Computed values

Formula & Case & Theory & Remark & Result \\
\hline
vacuum-separated HfO$_{2}$ (011) slab containing 8 cation planes and constructed from the non-centrosymmetric orthorhombic structure (space group Pca2_1) & polar c axis, 2 O replaced with F (2 F per O) on each face of a 37 Å² surface cell & r²SCAN+rVV10 & not checked against measurements & mean bond length of O bound to 3 cations (at the polarization's positive face) 2.08 Å; mean Bader charge of O bound to 3 cations (at the polarization's positive face) -1.29 e \\
vacuum-separated Hf$_{0.5}$Zr$_{0.5}$O$_{2}$ (001) slab containing 4 cation planes and constructed from the non-centrosymmetric orthorhombic structure (space group Pca2_1) & after uptake of 2 H$_{2}$O on each of the two surfaces of a 26 Å² cell, polar axis [001], Hf and Zr occupying alternate planes, face polarity assigned from the original cut & r²SCAN+rVV10 & not checked against measurements; the film left that phase as it relaxed, and what it became depends on the search & mean bond length of O bound to 3 cations (at the polarization's negative face) 2.09 Å; mean Bader charge of O bound to 3 cations (at the polarization's negative face) -1.30 e; mean bond length of OH bound to 2 cations (at the polarization's negative face) 2.19 Å; mean Bader charge of OH bound to 2 cations (at the polarization's negative face) -0.70 e \\
freestanding ($\bar{1}$11)-oriented monoclinic ZrO$_{2}$ (P21/c) thin film with a thickness of 5 cation layers & 2 O per face in a 44 Å² surface unit cell, each replaced with 2 F & r²SCAN+rVV10 & not checked against measurements & mean bond length of O bound to 3 cations (at the face with the higher vacuum level) 2.08 Å; mean Bader charge of O bound to 3 cations (at the face with the higher vacuum level) -1.30 e; mean bond length of O bound to 4 cations (at the face with the higher vacuum level) 2.22 Å; mean Bader charge of O bound to 4 cations (at the face with the higher vacuum level) -1.36 e \\
free-standing wz-ZnO(11$\bar{2}$0) (bulk space group P6_3mc, thickness of 3 cation layers) & nothing adsorbed on either face & r²SCAN+rVV10 & not checked against measurements & mean bond length of O bound to 3 cations (at the surface) 1.90 Å; mean Bader charge of O bound to 3 cations (at the surface) -1.22 e \\